Computed values

Calculations on FeNiSb2 in Pnnm with r2SCAN yield a maximum magnetic moment on an individual atom of 2.67 μ_B, a saturation magnetic polarisation J_s of 0.00 T, a spin polarization ratio at the Fermi energy (absolute value) of 0.0 % and an energy of the lowest non-ferromagnetic order relative to the ferromagnetic state of -39.4 meV per magnetic atom.